Calculated properties

In the lab, FeGe (B20, P213) shows a saturation moment per atom of 0.5 μB (bulk, field-saturated helimagnet). According to r²SCAN, iron germanide (space group Pnma, no. 62) has a net spin moment of 1.00 Bohr magnetons per atom.

According to r²SCAN+rVV10, Ga₃AlSb₄ (space group I4̄2m, no. 121) has a net spin moment of 0.00 Bohr magnetons per atom.

According to r²SCAN+rVV10, GaAlS2 (space group R3m) has a net spin moment of 0.00 Bohr magnetons per atom.

At the r²SCAN level, Ni₃Cu₂P₈ (space group P1̄, no. 2) shows a net spin moment of 0.00 Bohr magnetons per atom.